## 4H-SiC (space group P63mc), B on C's site next to Be on Si's site, in its lowest form at each charge
HSE06 results
remark: not checked against measurements
Ω_rel for q = -1 with EF at the valence-band maximum: 4.2 Å³
Ω_rel for q = -1 with EF at the conduction-band minimum: 3.8 Å³
rate of change of the formation energy with equibiaxial tensile strain in (001), charge -1, Fermi level at the top of the valence band: -47 meV/%
rate of change of the formation energy with uniaxial-stress tensile strain along [100], q = -1, Fermi energy at the valence band edge, lowest value over orientations: -64 meV/%
strain coefficient of the formation energy (tension positive) for uniaxial loading along [100] with free lateral relaxation, most positive over orientations, charge -1, Fermi level at EV: 4 meV/%

## wurtzite BeO (space group P63mc), B on Be's site next to a vacancy of Be, in its lowest form at each charge
HSE06 results
remark: not checked against measurements
Ω_rel for q = +1 with EF at the valence-band maximum: -0.1 Å³
Ω_rel for q = +1 with EF at the conduction-band minimum: 7.9 Å³
rate of change of the formation energy with equibiaxial tensile strain in (001), charge +1, Fermi level at the top of the valence band: 50 meV/%
rate of change of the formation energy with uniaxial-stress tensile strain along [100], q = +1, Fermi energy at the valence band edge, lowest value over orientations: -8 meV/%
strain coefficient of the formation energy (tension positive) for uniaxial loading along [100] with free lateral relaxation, most positive over orientations, charge +1, Fermi level at EV: 44 meV/%

## bixbyite In2O3, zirconium substituting for indium next to interstitial oxygen, in its lowest form at each charge
DD-r2SCAN results
remark: not checked against measurements
Ω_rel for q = -1 with EF at the valence-band maximum: 7.1 Å³
Ω_rel for q = -1 with EF at the conduction-band minimum: 1.4 Å³
lowest (most negative or least positive) strain derivative of the formation energy among defect orientations, (001) biaxial tension, charge state -1, Fermi level at the valence band maximum: -86 meV/%
largest (most positive) strain derivative of the formation energy among defect orientations, (001) biaxial tension, charge state -1, Fermi level at the valence band maximum: -78 meV/%
rate of change of the formation energy with uniaxial-stress tensile strain along [110], q = -1, Fermi energy at the valence band edge, lowest value over orientations: -55 meV/%
strain coefficient of the formation energy (tension positive) for uniaxial loading along [110] with free lateral relaxation, most positive over orientations, charge -1, Fermi level at EV: -1 meV/%

## ordered Hf0.5Zr0.5O2 (space group Pc, monoclinic), carbon substituting for oxygen next to lanthanum substituting for zirconium, an ordered alloy, in its lowest form at each charge
DD-r2SCAN results
remark: not checked against measurements
Ω_rel for q = -1 with EF at the valence-band maximum: 16.5 Å³
Ω_rel for q = -1 with EF at the conduction-band minimum: 14.3 Å³
rate of change of the formation energy with equibiaxial tensile strain in (001), charge -1, Fermi level at the top of the valence band: -214 meV/%
first derivative of the defect formation energy with respect to tensile strain, [100] uniaxial stress, q = -1, Fermi level pinned at the top of the valence band: -94 meV/%

## zinc-blende GaAs, magnesium substituting for gallium next to oxygen substituting for arsenic, in its lowest form at each charge
HSE06 results
Ω_rel at q = 0: -10.3 Å³
(dE_f/dε_∥)_min over orientations, (001) biaxial strain, tension positive, q = 0: 39 meV/%
max. slope of formation energy vs. (001) biaxial tensile strain across orientational variants of the defect, charge 0: 82 meV/%
strain derivative of the defect formation energy for uniaxial stress along [110] (tensile strain positive), charge state 0, minimum over defect orientations: -11 meV/%
strain derivative of the defect formation energy for uniaxial stress along [110] (tensile strain positive), charge state 0, maximum over defect orientations: 76 meV/%

## monoclinic HfO2 (space group P2_1/c, monoclinic), tin substituting for hafnium next to tin substituting for hafnium, in its lowest form at each charge
HSE06 results
remark: not checked against measurements
Ω_rel for q = +1 with EF at the valence-band maximum: 1.5 Å³
Ω_rel for q = +1 with EF at the conduction-band minimum: 1.5 Å³

## CaF2 (space group Fm-3m, cubic), zinc in an interstitial position, in the lowest form on its migration path
HSE06 results
remark: a rival form or path lies close; not checked against measurements
Ω_rel for q = +2 with EF at the valence-band maximum: 18.4 Å³
Ω_rel for q = +2 with EF at the conduction-band minimum: 42.8 Å³

## tetragonal GeO2, platinum substituting for germanium, in its lowest form at each charge
HSE06 results
remark: not checked against measurements
Ω_rel for q = +1 with EF at the valence-band maximum: 4.3 Å³
Ω_rel for q = +1 with EF at the conduction-band minimum: 12.7 Å³

## alpha-Al2O3 (space group R-3c, rhombohedral), carbon substituting for aluminum next to lanthanum substituting for aluminum, in its lowest form at each charge
HSE06 results
remark: not checked against measurements
Ω_rel for q = +2 with EF at the valence-band maximum: 19.4 Å³
Ω_rel for q = +2 with EF at the conduction-band minimum: 35.8 Å³

## hexagonal GaN, fluorine substituting for nitrogen next to germanium substituting for gallium, in its lowest form at each charge
r²SCAN results
remark: not checked against measurements
Ω_rel for q = +1 with EF at the valence-band maximum: 6.1 Å³
Ω_rel for q = +1 with EF at the conduction-band minimum: 11.8 Å³
rate of change of the formation energy with equibiaxial tensile strain in (001), charge +1, Fermi level at the top of the valence band: -169 meV/%
rate of change of the formation energy with uniaxial-stress tensile strain along [100], q = +1, Fermi energy at the valence band edge, lowest value over orientations: -78 meV/%
strain coefficient of the formation energy (tension positive) for uniaxial loading along [100] with free lateral relaxation, most positive over orientations, charge +1, Fermi level at EV: -16 meV/%

## beta-Ga2O3 (space group C2/m), Ca on Ga's site next to Cl on O's site, in its lowest form at each charge
DD-r2SCAN results
remark: not checked against measurements
Ω_rel for q = +1 with EF at the valence-band maximum: 23.0 Å³
Ω_rel for q = +1 with EF at the conduction-band minimum: 30.2 Å³

## monoclinic ZrO2 (space group P2_1/c, monoclinic), calcium substituting for zirconium next to niobium substituting for zirconium, in its lowest form at each charge
HSE06 results
remark: the pair may not be bound; not checked against measurements
Ω_rel for q = -3 with EF at the valence-band maximum: 9.1 Å³
Ω_rel for q = -3 with EF at the conduction-band minimum: 10.8 Å³